Computed values

Within PBEsol, ordered Sc₀.₅Al₀.₅N (#166) is found to have a volume per atom of 9.7 Å^3/atom.

Within PBEsol, RuCo (#123) is found to have a volume per atom of 11.7 Å^3/atom.

Within LDA, Au₄NCl (#119) (at 16 GPa) is found to have a volume per atom of 15.9 Å^3/atom.

Zn₂MgO₃ (#9) was studied in SevenNet-l3i5 (machine-learned potential), where its volume per atom equals 12.3 Å^3/atom.

Within bond-order (force field), ordered CdSe₀.₅Te₀.₅ (#5) is found to have a volume per atom of 30.6 Å^3/atom.

WTiN₂ (#166) was studied in PBEsol, where its volume per atom equals 9.6 Å^3/atom.

CoRu₄ (#166) was studied in PBE, where its volume per atom equals 13.4 Å^3/atom.

Within PBE, Co3BGe (I4/mcm) is found to have a volume per atom of 10.8 Å^3/atom.

InAlO3 (Pm-3m) (at 8 GPa) was studied in revPBE, where its volume per atom equals 10.0 Å^3/atom.

ZnHg₂Pb₃Te₆ (#156) was studied in PBE, where its volume per atom equals 40.3 Å^3/atom.

Within MACE-MPA-0 (machine-learned potential), NiLiO₂ (#12) (+4.5% biaxial strain in the (100) plane) is found to have a volume per atom of 9.2 Å^3/atom.

Within PET-OMAD-S (machine-learned potential), SnZnPb₃S₅ (#107) is found to have a volume per atom of 23.9 Å^3/atom.